First-principles data

In experiments on unstrained In2Te3 (F-43m), the band gap is 1.0 eV (298 K). When indium sesquitelluride (Cmc21, no. 36) (+0.5% (001) biaxial strain) is calculated with HSE06+D3, the computed band gap is 0.80 eV.
We ran HSE06 on C14H18Br2At2N2 (P-1) and found that its computed band gap is 3.54 eV.
When Mn5Pb2Al (I4/mmm, no. 139) is calculated with r²SCAN, the computed band gap is 0.00 eV.
We ran r²SCAN on LiNbFeSn (F-43m, no. 216) (+1% biaxial strain parallel to (001), zero out-of-plane strain) and found that its computed band gap is 0.81 eV.
When B5Al3PSb7 (Pmm2) is calculated with HSE06 (remark: doubtful), the computed band gap is 0.38 eV.
When Li2AgTaSeS3 (Cm, no. 8) (Cm-ordered, unlike-pair fraction 100%) is calculated with PBEsol, the computed band gap is 2.23 eV.
When lithium thioantimonate(III) (R-3, no. 148) is calculated with r²SCAN, the computed band gap is 2.31 eV.
We ran HSE06+D3(BJ) on C4N5Se3 (P-1, no. 2) (+2% (001) biaxial strain) and found that its computed band gap is 0.00 eV.